{"formula": "bixbyite indium oxide", "sg": "#206", "case": "In-site Os (OsIn), most stable configuration of each charge state", "xc": "r2SCAN meta-GGA", "remark": "the supercell may bias an open shell's anisotropy; not checked against measurements", "minimum dE_f/dε over defect orientations for biaxial tensile strain in the (001) plane, q = +3, EF at the VBM [meV/%]": -24, "upper bound over defect orientations of the formation energy change per unit tensile biaxial strain in the (001) plane, charge +3, Fermi level at VBM [meV/%]": 2, "dE_f/dε for uniaxial stress ∥ [110] (ε > 0 in tension, q = +3, EF = E_VBM, min. over orientations) [meV/%]": -17, "upper limit over orientations of the formation energy vs. tensile strain slope, uniaxial stress along [110], charge +3, Fermi energy at the valence band edge [meV/%]": 1}
{"formula": "MgO (magnesium oxide)", "case": "Mg-site B adjacent to O-site F (BMg–FO), most stable configuration of each charge state", "xc": "HSE06 hybrid DFT", "remark": "the supercell may bias an open shell's anisotropy; not checked against measurements", "minimum dE_f/dε over defect orientations for biaxial tensile strain in the (001) plane, q = +1, EF at the VBM [meV/%]": -74, "upper bound over defect orientations of the formation energy change per unit tensile biaxial strain in the (001) plane, charge +1, Fermi level at VBM [meV/%]": -28, "dE_f/dε for uniaxial stress ∥ [110] (ε > 0 in tension, q = +1, EF = E_VBM, min. over orientations) [meV/%]": -68, "upper limit over orientations of the formation energy vs. tensile strain slope, uniaxial stress along [110], charge +1, Fermi energy at the valence band edge [meV/%]": 15}
{"formula": "hexagonal lanthanum oxide", "sg": "#164", "case": "vacancy on the O sublattice adjacent to interstitial H (V_O–H_i), most stable configuration of each charge state", "xc": "HSE06 hybrid DFT", "remark": "the supercell may bias an open shell's anisotropy; not checked against measurements", "linear strain dependence of the formation energy under in-plane biaxial tension on (001), defect charge -3, Fermi level pinned at the valence band edge [meV/%]": -182, "first derivative of the defect formation energy with respect to tensile strain, [100] uniaxial stress, q = -3, Fermi level pinned at the top of the valence band [meV/%]": -31}
{"formula": "monoclinic hafnium oxide", "case": "vacancy on the O sublattice (VO), most stable configuration of each charge state", "xc": "HSE06 hybrid DFT", "remark": "the supercell may bias an open shell's anisotropy; not checked against measurements", "linear strain dependence of the formation energy under in-plane biaxial tension on (001), defect charge +1, Fermi level pinned at the valence band edge [meV/%]": 45, "first derivative of the defect formation energy with respect to tensile strain, [100] uniaxial stress, q = +1, Fermi level pinned at the top of the valence band [meV/%]": 35}
{"formula": "monoclinic InGaZnO4 (IGZO)", "sg": "#10", "case": "Ga-on-Zn antisite defect adjacent to O-site N (GaZn–NO), cation-ordered structure, lowest-energy configuration for each charge state", "xc": "DD-r2SCAN", "remark": "the supercell may bias an open shell's anisotropy; not checked against measurements", "linear strain dependence of the formation energy under in-plane biaxial tension on (001), defect charge +1, Fermi level pinned at the valence band edge [meV/%]": 99, "first derivative of the defect formation energy with respect to tensile strain, [100] uniaxial stress, q = +1, Fermi level pinned at the top of the valence band [meV/%]": 28}
{"formula": "alpha-Al2O3", "sg": "R-3c", "case": "Zn on Al's site, in its lowest form at each charge", "xc": "r2SCAN meta-GGA", "remark": "the supercell may bias an open shell's anisotropy; not checked against measurements", "linear strain dependence of the formation energy under in-plane biaxial tension on (001), defect charge +1, Fermi level pinned at the valence band edge [meV/%]": -23, "first derivative of the defect formation energy with respect to tensile strain, [100] uniaxial stress, q = +1, Fermi level pinned at the top of the valence band [meV/%]": -8}
{"formula": "rutile GeO2", "sg": "P42/mnm", "case": "N on O's site next to a vacancy of O, in its lowest form at each charge", "xc": "r2SCAN meta-GGA", "remark": "the supercell may bias an open shell's anisotropy; not checked against measurements", "linear strain dependence of the formation energy under in-plane biaxial tension on (001), defect charge +2, Fermi level pinned at the valence band edge [meV/%]": -58, "first derivative of the defect formation energy with respect to tensile strain, [100] uniaxial stress, q = +2, Fermi level pinned at the top of the valence band [meV/%]": -15}
{"formula": "monoclinic HfZrO4 (HZO)", "sg": "#7", "case": "Hf-site Co (CoHf), chemically ordered alloy, most stable configuration at every charge state", "xc": "DD-r2SCAN", "remark": "the supercell may bias an open shell's anisotropy; not checked against measurements", "linear strain dependence of the formation energy under in-plane biaxial tension on (001), defect charge -3, Fermi level pinned at the valence band edge [meV/%]": -51, "first derivative of the defect formation energy with respect to tensile strain, [100] uniaxial stress, q = -3, Fermi level pinned at the top of the valence band [meV/%]": 38}
{"formula": "beta-silicon nitride", "case": "Si-site Sc (ScSi), most stable configuration of each charge state", "xc": "HSE06 hybrid DFT", "remark": "the supercell may bias an open shell's anisotropy; not checked against measurements", "formation energy sensitivity to equibiaxial tensile strain in the (001) plane for the defect with charge 0, ∂E_form/∂ε [meV/%]": -318, "minimum ∂E_form/∂ε over orientations, uniaxial tension along [100] with lateral relaxation, charge state 0 [meV/%]": -154, "maximum ∂E_form/∂ε over orientations, uniaxial tension along [100] with lateral relaxation, charge state 0 [meV/%]": -46}
{"formula": "alpha-quartz silica", "case": "Si-site Cr (CrSi), most stable configuration of each charge state", "xc": "HSE06 hybrid DFT", "remark": "the supercell may bias an open shell's anisotropy; not checked against measurements", "formation energy sensitivity to equibiaxial tensile strain in the (001) plane for the defect with charge 0, ∂E_form/∂ε [meV/%]": -21, "minimum ∂E_form/∂ε over orientations, uniaxial tension along [100] with lateral relaxation, charge state 0 [meV/%]": -15, "maximum ∂E_form/∂ε over orientations, uniaxial tension along [100] with lateral relaxation, charge state 0 [meV/%]": -1}
{"formula": "rutile tin dioxide", "case": "Sn-site W (WSn), most stable configuration of each charge state", "xc": "r2SCAN meta-GGA", "remark": "the supercell may bias an open shell's anisotropy; not checked against measurements", "linear strain dependence of the formation energy under in-plane biaxial tension on (001), defect charge +1, Fermi level pinned at the valence band edge [meV/%]": 93, "first derivative of the defect formation energy with respect to tensile strain, [100] uniaxial stress, q = +1, Fermi level pinned at the top of the valence band [meV/%]": 19}
{"formula": "bixbyite yttrium oxide", "case": "O-site F adjacent to O-site N (FO–NO), most stable configuration of each charge state", "xc": "HSE06 hybrid DFT", "remark": "the supercell may bias an open shell's anisotropy; not checked against measurements", "minimum dE_f/dε over defect orientations for biaxial tensile strain in the (001) plane, q = +1, EF at the VBM [meV/%]": -57, "upper bound over defect orientations of the formation energy change per unit tensile biaxial strain in the (001) plane, charge +1, Fermi level at VBM [meV/%]": -20, "dE_f/dε for uniaxial stress ∥ [110] (ε > 0 in tension, q = +1, EF = E_VBM, min. over orientations) [meV/%]": -38, "upper limit over orientations of the formation energy vs. tensile strain slope, uniaxial stress along [110], charge +1, Fermi energy at the valence band edge [meV/%]": -1}
{"formula": "sinoite (disilicon dinitride oxide)", "case": "Si-site Mn (MnSi), most stable configuration of each charge state", "xc": "r2SCAN meta-GGA", "remark": "the supercell may bias an open shell's anisotropy; not checked against measurements", "linear strain dependence of the formation energy under in-plane biaxial tension on (001), defect charge -2, Fermi level pinned at the valence band edge [meV/%]": -261, "first derivative of the defect formation energy with respect to tensile strain, [100] uniaxial stress, q = -2, Fermi level pinned at the top of the valence band [meV/%]": -145}
{"formula": "β-gallium oxide", "sg": "#12", "case": "Ga-site Mg adjacent to O-site N (MgGa–NO), most stable configuration of each charge state", "xc": "DD-r2SCAN", "remark": "the supercell may bias an open shell's anisotropy; not checked against measurements", "linear strain dependence of the formation energy under in-plane biaxial tension on (001), defect charge +3, Fermi level pinned at the valence band edge [meV/%]": -67, "first derivative of the defect formation energy with respect to tensile strain, [100] uniaxial stress, q = +3, Fermi level pinned at the top of the valence band [meV/%]": 53}
{"formula": "ZrSiO4", "sg": "I41/amd", "case": "N on O's site, in its lowest form at each charge", "xc": "HSE06 hybrid DFT", "remark": "the supercell may bias an open shell's anisotropy; not checked against measurements", "formation energy sensitivity to equibiaxial tensile strain in the (001) plane for the defect with charge 0, ∂E_form/∂ε [meV/%]": -42, "minimum ∂E_form/∂ε over orientations, uniaxial tension along [100] with lateral relaxation, charge state 0 [meV/%]": -43, "maximum ∂E_form/∂ε over orientations, uniaxial tension along [100] with lateral relaxation, charge state 0 [meV/%]": 4}